Formula; Space group; System; Theory; Result
rock salt indium arsenide; Fm-3m; -; LDA; "density of states within about 0.2 eV of the Fermi energy 0.569 states/eV per atom; avg. Fermi velocity v_F 8.499 10⁵ m/s"
TiSeTe; P-6m2; -; PBE+D3(BJ); density of states within about 0.2 eV of the Fermi energy 0.637 states/eV per atom
Mn3GeO4; Cm; +2% uniaxial strain along [010], other dimensions held; rev-vdW-DF2; "density of states within about 0.2 eV of the Fermi energy 0.437 states/eV per atom; spin polarization near the Fermi level 3.32 %; maximum local spin moment 4.236 Bohr magnetons; E(ε) − E(0) 2.303 meV/atom; uniaxial normal stress (compression negative) 3.624 GPa"
Li2H2AsCl; Pm; on the lattice of Li2H2PCl; PBE; density of states within about 0.2 eV of the Fermi energy 0.060 states/eV per atom
PtNiAl4; I422; -; LDA; density of states within about 0.2 eV of the Fermi energy 0.401 states/eV per atom
Nb2TaC3; P-3m1; +1.2% uniaxial strain along [0001]; LDA; density of states within about 0.2 eV of the Fermi energy 0.340 states/eV per atom
Pt5SbPb; P4/mmm; -; r²SCAN; density of states within about 0.2 eV of the Fermi energy 0.618 states/eV per atom
Pt2ThSi2; I4/mmm; -1.2% biaxial strain in the (100) plane; PBEsol; "density of states within about 0.2 eV of the Fermi energy 0.480 states/eV per atom; E(ε) − E(0) 4.854 meV/atom; mean biaxial stress (tension positive) -3.785 GPa"